Simulation summary

According to r²SCAN, a (101)-oriented film of TaRu3Ge2 (film thickness ~11 Å, plane indexed on the ordered lattice) has an electronic density of states near the Fermi level (within about 0.2 eV) of 0.480 states/eV per atom. At the r²SCAN level, a neutral Sn-on-Hf antisite in Hf2Fe3Sn in P63/mmc (36-atom cell) shows an electronic density of states near the Fermi level (within about 0.4 eV) of 0.576 states/eV per atom, a spin polarisation near the Fermi level of -3.48 %, a net magnetic moment of the simulation cell (spin only) of 31.83 μB and a maximum spin magnetic moment on a single atom of 2.462 μB. At the HSE level, a (010) slab of Bi2AsS2 in C2/m, monoclinic (6.1 Å thin film) shows a computed electronic band gap of 1.0 eV. At the DFT-LDA level, the neutral Hg self-interstitial in CdHg6Te7 in R3m, rhombohedral (periodic cell with 42 atoms) (remark: doubtful) shows a net magnetic moment of the simulation cell (spin only) of 0.000 μB. At the HSE level, a neutral Ge-on-Ga antisite in Sc2Ga2GeO8 in C2/m (26-atom cell, from the pure elements) (remark: doubtful: it includes the strain energy of another functional's geometry) shows an E_form of 3.1 eV. According to PET-MAD-S 1.6 (machine-learned potential), Ca substituting for K in K2CdO2 in Pbcn (1 in 16) has a substitution energy of -2.0 eV. At the DFT-LDA level, TiMo3S7Te in P3m1, trigonal shows an electronic density of states near the Fermi level (within about 0.4 eV) of 0.300 states/eV per atom. At the AM05 level, Bi substituting for Si in CaHfSiO5 in C2/c (1 in 4) shows a computed largest spacing between adjacent energy levels near the Fermi level of 2.750 eV and a computed E_LUMO − E_HOMO of 0.127 eV. According to HSE, a (100) slab of Fe4ZnGa in C2/m, monoclinic (14.0 Å thin film) has a vacuum work function of 3.8 eV. At the DFT-LDA level, a 2D form of ordered WSe0.5Te1.5 in Pmc2_1, orthorhombic (layer count 1) (remark: doubtful) shows an E_vac − E_VBM of 4.8 eV. At the BLYP level, In3GaSe4Te4 in P1, triclinic shows a hole conductivity effective mass (directional harmonic mean) of 0.392 m_0. At the PET-MAD-S 1.6 (machine-learned potential) level, Fr2KCl3 in P-3m1, trigonal shows a GH of 6.02 GPa, a VRH Young's modulus of 15.86 GPa, an elastic constant C11 of 21.31 GPa, an elastic constant C12 of 8.56 GPa, an elastic constant C13 of 11.66 GPa and an elastic constant C33 of 24.69 GPa. At the GGA-PBEsol level, a (11-20) slab of CsClF6 in R-3m, rhombohedral (8.6 Å thin film) shows an E_vac − E_CBM of 4.9 eV. At the r2SCAN+rVV10 level, F on the O site (site 3 of 3) in KFeTi2O6 in C2/c, monoclinic (on 1 of 24 sublattice sites) (remark: not the ground state) shows a net magnetic moment of the simulation cell (spin only) of 19 μB and a maximum spin magnetic moment on a single atom of 3.783 μB. At the HSE12 level, a (010) slab of BaGaTaO5 in C2/c, monoclinic (9.4 Å thin film) shows a computed Eg^dir of 3.311 eV. At the GGA-PBEsol level, neutral antisite Bi on the S sublattice in KBiSTe in R3m, rhombohedral (periodic cell with 28 atoms) shows a net magnetic moment of the simulation cell (spin only) of 0.932 μB and a maximum spin magnetic moment on a single atom of 0.261 μB. According to HISS, the (010) surface of HfSnO4 in P2/c (11.5 Å film) has an E_vac − E_CBM of 3.4 eV. According to HSE, a (11-20) slab of InGaTe in P3m1, trigonal (6.2 Å thin film) has a computed electronic band gap of 0.0 eV. At the GGA-PBEsol level, Ba on the La site (next to 1 Bi, 3 Sb and 2 Te) in La6BiSb3Te2 in P-1, triclinic (on 1 of 18 sublattice sites) shows an electronic density of states near the Fermi level (within about 0.4 eV) of 0.364 states/eV per atom. According to DFT-LDA, a (110) slab of Mg5Zn in P4/mmm, tetragonal (11.2 Å thin film) has a vacuum work function of 3.8 eV. According to HISS, a 2D form of arsenic selenide (As2Se3) in P-3m1, trigonal (layer count 1) has a conduction-band effective mass of 0.11 m_0. According to OFR2, Hf substituting for Ta in TaPdCu4 in F-43m (1 in 4) (remark: doubtful: the average over energy may be far from the value at the Fermi level itself, and can even change the other way) has an electronic density of states near the Fermi level (within about 0.4 eV) of 0.468 states/eV per atom. At the PET-OMAD-S (machine-learned potential) level, a neutral C interstitial in Ca3MgPd8 in Cm (36-atom cell, from the pure elements) shows an E_form of 1.7 eV. At the r2SCAN+D3(BJ) level, Mo4ReS9Te in Cm, monoclinic shows a unit cell dimension a of 18.00 Å, a unit cell dimension b of 3.231 Å, a lattice parameter c of 9.732 Å, a ρ_calc of 5.807 g cm⁻³, an average distance from each atom to its closest neighbor of 2.411 Å and a ∠(a, c) of the conventional cell of 94.95 deg. At the r2SCAN+D3(BJ) level, BiSbSe4 in P-1, triclinic shows a ρ_calc of 6.213 g cm⁻³, an average distance from each atom to its closest neighbor of 2.550 Å, a unit cell dimension a of 5.989 Å, a unit cell dimension b of 8.142 Å, a lattice parameter c of 8.425 Å and a mean interatomic distance between antimony and its 5 nearest neighbouring atoms of 2.827 Å. At the r²SCAN level, a (010) slab of RbCo3O6 in C2/m, monoclinic (8.4 Å thin film) shows a surface energy per unit area of 1.1 J m-2. According to GGA-PBEsol, Ti8Cd2CuAg in Pmm2, orthorhombic has a vt (polycrystal) of 2.450 km s⁻¹ and an elastic Debye temperature θD of 321.1 K. According to PET-OMAD-S (machine-learned potential), Sc2HfIr3 in P4/mmm, tetragonal has an elastic constant C44 of 87.83 GPa, a Poisson's ratio νH in the Hill approximation of 0.348, an aggregate compressional wave velocity VP of 4.196 km s⁻¹, a vt (polycrystal) of 2.027 km s⁻¹ and an elastic Debye temperature θD of 265.9 K. At the GGA-PBEsol level, a (110)-oriented film of CoV (ca. 10 Å thick, outermost cobalt exchanged for ruthenium) shows an electronic density of states near the Fermi level (within about 0.2 eV) of 1.117 states/eV per atom, a spin polarisation near the Fermi level of 36.60 % and a maximum spin magnetic moment on a single atom of 1.214 μB. At the r²SCAN level, a (101) slab of Hf2PdH2 in I4/mmm, tetragonal (12.2 Å thin film) shows a vertical distance between the film's topmost and bottommost nuclei of 11.08 Å and a minimum nearest-neighbour distance of 1.918 Å. According to r²SCAN, ordered In0.75Ga0.25As in P-4m2, tetragonal has a computed E_LUMO − E_HOMO of 0.162 eV. At the GGA-PBEsol level, Au on the Co site (9-fold site) in ZrCoZn in P31m, trigonal (on 1 of 9 sublattice sites) (remark: doubtful) shows a net magnetic moment of the simulation cell (spin only) of 0.900 μB.